Computed values

We ran Boltzmann equation in PET-MAD, on a structure that the potential relaxed and DFT didn't on PtHfO4 (Cmmm) (temperature: 300) and found that its orientationally averaged κph at room temperature from the BTE with MLIP force constants is 42.37 W m-1 K-1, its lattice thermal conductivity along the most conductive direction at room temperature from the Boltzmann transport equation with a machine-learned potential is 64.54 W m-1 K-1, its lowest directional lattice thermal conductivity at room temperature from the Boltzmann transport equation with a machine-learning interatomic potential is 26.87 W m-1 K-1, its MLIP-based Boltzmann-transport lattice thermal conductivity anisotropy (highest/lowest direction) at room temperature is 2.40, its mean phonon thermal conductivity κph at room temperature for isotopically pure material (Boltzmann transport, machine-learned force field) is 42.77 W m-1 K-1 and its average phonon linewidth-to-frequency ratio at room temperature from the Boltzmann transport equation with a machine-learned interatomic potential is 0.79 %.

We ran r2SCAN+U on TiGe2O6 (P42/mnm) and found that its theoretical density is 5.50 g/cm³ and its signed distance to the hull of all other phases (positive above) is 29 meV/atom.

When tetragonal Ta8WRe3Au12 intermetallic (P4/mmm, tetragonal) is calculated with r2SCAN, the volume per atom is 17 Å³/atom.

We ran r2SCAN on the C40 titanium disilicide(10-11) surface and found that its surface formation energy is 1.6 J/m^2.

When Cs8SnSb4 (Fd-3m) (temperature: 300) is calculated with Boltzmann equation in r2SCAN, the κl,avg at room temperature (r²SCAN) is 0.36 W m-1 K-1, the r2SCAN BTE phonon thermal conductivity κph in the direction of poorest heat conduction at room temperature is 0.36 W m-1 K-1, the ratio of κL in the most conductive direction to that in the least conductive at room temperature (Boltzmann transport, r²SCAN) is 1.00, the average phonon broadening relative to mode frequency at room temperature from the BTE with the r2SCAN functional is 4.50 % and the off-diagonal fraction κOD/κL at room temperature (BTE, r2SCAN) is 21.00 %.

We ran r2SCAN+rVV10 on NaCl-type terbium monotelluride (remark: 4f moments left out) and found that its magnetization M is 0.0 μB/atom.

When the monoclinic Po2Te3(112) surface (C2/m, monoclinic) is calculated with r2SCAN+rVV10, the surface formation energy is 0.3 J/m^2.

We ran r2SCAN+rVV10 on a (01-11) slab of trigonal KZnAlAs2 (potassium zinc aluminum arsenide) (P3m1, trigonal) and found that its surface formation energy is 0.5 J/m^2.